Calculated properties

compound & symmetry & functional & intensity reflection coefficient at 450 nm [%] & intensity reflection coefficient at 550 nm [%] & intensity reflection coefficient at 633 nm [%] & intensity reflection coefficient at 650 nm [%] \\
\hline
orthorhombic intermetallic Ca2Pd5Au4 & Fmmm & r2SCAN meta-GGA & 52 & 55 & 55 & 56 \\
orthorhombic intermetallic Mg3InBi & Cmcm & r²SCAN+rVV10 & 69 & 68 & 70 & 70 \\
orthorhombic titanium zinc nitride Ti4ZnN2 & Cmcm & r2SCAN meta-GGA & 46 & 53 & 53 & 53 \\
NiIr2Pt & I-4m2 & r2SCAN meta-GGA & 74 & 75 & 75 & 75 \\